Calculated properties

HSE06 ΔSCF on r2SCAN geometries run on InGaZnO4 (P2/m), Li on Zn's site next to interstitial H, Ga and Zn ordered in rows, charge 0, atom: O with 1 H at 1.00 Å, 1 Ga at 1.91 Å, 1 Zn at 2.03 Å and 1 Li at 2.08 Å, 1.0 Å from the defect (remark: such values missed their lab check) finished: O 1s XPS chemical shift vs. the equivalent site in the defect-free crystal = 1.38 eV, O 1s BE shift referenced to the mean over O sites in the pristine host = 1.44 eV